Q: What does GGA-PBEsol give for Ti₃Ru₂Pt (space group P4/mmm)?
A: The density of states within about 0.2 eV of the Fermi level is 0.923 states/eV per atom.

When MnPd2In (Fm-3m) is measured, the ordered moment is 4.3 μB (cubic, for Mn, 4.2 K).
Task: estimate the r²SCAN result for MnPd2In (space group Fm-3m).
Answer: density of states within about 0.2 eV of the Fermi level 0.407 states/eV per atom, mean Fermi velocity 8.612 10⁵ m/s, spin polarisation near the Fermi level -17.06 %, largest spin moment on one atom 4.304 μB and orbital moment of the most magnetic element 0.007 μB

Q: What does HSE give for CoNiInSb (space group Pmma) (+3% biaxial strain parallel to (100), zero out-of-plane strain) (remark: doubtful: the cells may be in different spin or electronic states, so their differences needn't come from the stated change)?
A: The density of states within about 0.2 eV of the Fermi level is 0.344 states/eV per atom, the spin polarisation near the Fermi level is 14.08 % and the largest spin moment on one atom is 1.816 μB.

Q: What does GGA-PBEsol give for IrB₂ (space group Pmmn) (10 GPa)?
A: The density of states within about 0.2 eV of the Fermi level is 0.265 states/eV per atom.

Q: What does DFT-LDA give for Nb3Ru4Al (space group R-3m) (remark: doubtful: the average over energy may be far from the value at the Fermi level itself, and can even change the other way)?
A: The density of states within about 0.2 eV of the Fermi level is 0.927 states/eV per atom.

Q: What does HSE give for FePt₂Ni (space group P4/mmm) (+1.5% biaxial strain parallel to (001), zero out-of-plane strain)?
A: The density of states within about 0.2 eV of the Fermi level is 0.241 states/eV per atom, the spin polarisation near the Fermi level is -36.97 % and the largest spin moment on one atom is 3.761 μB.

Task: estimate the GGA-PBEsol result for La2Pd2Cu (space group C2/m).
Answer: density of states within about 0.2 eV of the Fermi level 0.696 states/eV per atom

Task: estimate the HSE result for Bi2SbS (space group R-3m) (remark: doubtful).
Answer: density of states within about 0.2 eV of the Fermi level 0.516 states/eV per atom and mean Fermi velocity 9.727 10⁵ m/s

Q: What does vdW-DF give for RuIr (space group P3̄m1) (remark: doubtful: the average over energy may be far from the value at the Fermi level itself, and can even change the other way)?
A: The density of states within about 0.2 eV of the Fermi level is 0.987 states/eV per atom.

Task: estimate the r²SCAN result for CaVCrB₆ (space group Imm2).
Answer: density of states within about 0.2 eV of the Fermi level 0.374 states/eV per atom

Q: What does GGA-PBEsol give for fcc Pd (remark: doubtful)?
A: The density of states within about 0.2 eV of the Fermi level is 2.205 states/eV per atom.

Q: What does DFT-LDA give for Ru₂NiAl₂ (space group I4mm)?
A: The density of states within about 0.2 eV of the Fermi level is 1.120 states/eV per atom.

Q: What does mTASK give for FeNi₂Ga (space group P4/mmm) (7.5 GPa)?
A: The density of states within about 0.2 eV of the Fermi level is 0.356 states/eV per atom, the mean Fermi velocity is 4.948 10⁵ m/s, the spin polarisation near the Fermi level is -5.61 % and the largest spin moment on one atom is 3.001 μB.

Q: What does r²SCAN give for LiCo₂SbSe₄ (space group I4̄2m) ((001)-plane biaxial strain: -1.5%)?
A: The density of states within about 0.2 eV of the Fermi level is 0.800 states/eV per atom, the energy relative to the unstrained cell is 1.487 meV/atom and the mean in-plane stress, positive in tension is -0.687 GPa.

Task: estimate the DFT-LDA result for Sr₄Sn₃Si (space group Pmm2) (-3% uniaxial strain parallel to [001]).
Answer: density of states within about 0.2 eV of the Fermi level 0.405 states/eV per atom, energy relative to the unstrained cell 6.027 meV/atom and uniaxial stress, positive in tension -2.213 GPa

Task: estimate the r²SCAN result for Co₅Ni₃Mn₂ (space group Amm2).
Answer: density of states within about 0.2 eV of the Fermi level 0.884 states/eV per atom, spin polarisation near the Fermi level -58.97 % and largest spin moment on one atom 3.143 μB

Q: What does HSE give for LaSc2ZnN (space group P4/mmm)?
A: The density of states within about 0.2 eV of the Fermi level is 0.538 states/eV per atom, the shear modulus (Hill average) is 53.99 GPa, the Young's modulus (Hill average) is 134.5 GPa, the elastic constant C11 is 154.3 GPa, the elastic constant C12 is 79.16 GPa and the elastic constant C13 is 34.00 GPa.

Task: estimate the r2SCAN+rVV10 result for CuSnS₃ (space group R3̄).
Answer: density of states within about 0.2 eV of the Fermi level 0.645 states/eV per atom

Task: estimate the r²SCAN result for YTiPt2 (space group P4/mmm).
Answer: density of states within about 0.2 eV of the Fermi level 0.628 states/eV per atom and mean Fermi velocity 4.433 10⁵ m/s

Task: estimate the GGA-PBEsol result for Zr₂TiBi (space group Cmcm) (-2.25% axial strain along [001] at fixed cross-section).
Answer: density of states within about 0.2 eV of the Fermi level 1.060 states/eV per atom, energy relative to the unstrained cell 4.888 meV/atom and uniaxial stress, positive in tension -3.080 GPa

Q: What does GGA-PBEsol give for Ru₄Ir₅ (space group I4/mmm)?
A: The density of states within about 0.2 eV of the Fermi level is 0.885 states/eV per atom, the shear modulus (Hill average) is 250.5 GPa, the Young's modulus (Hill average) is 613.3 GPa, the elastic constant C11 is 728.5 GPa, the elastic constant C12 is 142.9 GPa and the elastic constant C13 is 241.6 GPa.

Q: What does rVV10 give for TaPtSSe₃ (space group P3m1)?
A: The density of states within about 0.2 eV of the Fermi level is 0.413 states/eV per atom, the shear modulus (Hill average) is 22.87 GPa, the Young's modulus (Hill average) is 58.26 GPa, the elastic constant C11 is 125.0 GPa, the elastic constant C12 is 38.93 GPa and the elastic constant C13 is 21.64 GPa.

Q: What does WC give for PtNi₃Al₄ (space group Im3̄m)?
A: The density of states within about 0.2 eV of the Fermi level is 0.396 states/eV per atom.

Q: What does rSCAN give for PdCuAsO (space group P4/nmm)?
A: The density of states within about 0.2 eV of the Fermi level is 0.530 states/eV per atom.

Task: estimate the r2SCAN+rVV10 result for PtNi6Cu (space group P4/mmm).
Answer: density of states within about 0.2 eV of the Fermi level 0.938 states/eV per atom, spin polarisation near the Fermi level -67.06 % and largest spin moment on one atom 0.770 μB

Q: What does GGA-PBEsol give for Sc₅P₄Sb (space group R3̄m) (same cell size and shape as Y₅P₄Sb)?
A: The density of states within about 0.2 eV of the Fermi level is 0.250 states/eV per atom.

Q: What does r2SCAN+rVV10 give for Ni3C (space group P6322) (+2.25% biaxial strain in the (10-10) plane, other dimensions held)?
A: The density of states within about 0.2 eV of the Fermi level is 0.631 states/eV per atom.

Q: What does r²SCAN give for Nb₄Mo₃Ru (space group Pmmm) ((001)-plane biaxial strain: +1%)?
A: The density of states within about 0.2 eV of the Fermi level is 0.570 states/eV per atom, the energy relative to the unstrained cell is 3.261 meV/atom and the mean in-plane stress, positive in tension is 3.446 GPa.

Q: What does HSE give for Ce2O2Cl5 (space group Cmmm)?
A: The density of states within about 0.2 eV of the Fermi level is 0.461 states/eV per atom.

Task: estimate the OFR2 result for Nb3TiC2Sn2 (space group P3m1).
Answer: density of states within about 0.2 eV of the Fermi level 0.495 states/eV per atom

Q: What does WC give for WAu₄ (space group I4/m)?
A: The density of states within about 0.2 eV of the Fermi level is 0.973 states/eV per atom.

Q: What does GGA-PBEsol give for Pt₂Pd₃Ni₃ (space group Pmmm) (same cell size and shape as Fe₂Pd₃Ni₃)?
A: The density of states within about 0.2 eV of the Fermi level is 1.510 states/eV per atom, the spin polarisation near the Fermi level is -45.36 %, the shear modulus (Hill average) is 107.5 GPa, the Young's modulus (Hill average) is 289.7 GPa, the largest spin moment on one atom is 0.699 μB and the Poisson's ratio (Hill average) is 0.347.